With the filling of voids (a learned potential's choice of filling), we obtain for triclinic MnVO3(AsO4) (P1) (element: Mg) a number of Mg atoms inserted per formula unit of 1.